Simulation summary

r2SCAN+DMFT on the frontier bands at 600 K, paramagnetic run on pyrochlore Lu2V2O7 finished: gap of the paramagnet by DMFT on the frontier bands = 1.96 eV, lasting local moment by DMFT on the frontier bands = 1 μB